DFT results

[PBEsol ΔSCF on r2SCAN+rVV10 geometries] (001)-oriented monoclinic ZrO2 after surface hydroxylation (7.5 × 10¹⁴ OH/cm² in bridging sites), surface Zr atom (bonded to 6 O, and to O of the adsorbate; 1.1 Å below the adsorbate-free surface's top heavy atom) beside the adsorbed product of the step O-Hf(NEtMe)3* + H2O → O-Hf(NEtMe)2(OH)* + HNEtMe (earlier: Hf(NEtMe)4 binds at O-H and loses NEtMe as HNEtMe), areal coverage of 0.93 per square nanometer (remark: its lab check passed, but had no case like this; the product may have lower forms; less sure for a transition metal in a compound): Zr 3d5/2 binding energy shift relative to the substrate peak = -0.09 eV